Simulation summary

According to r2SCAN+U, MgV4O10 [P-1] has a net spin moment of 0.0 μ_B/atom. At the r²SCAN level, YHfPt6 [P4/mmm] shows a net spin moment of 0.0 μ_B/atom. According to HSE, CuIn2PS2 [I-4m2] has a net spin moment of 0.0 μ_B/atom.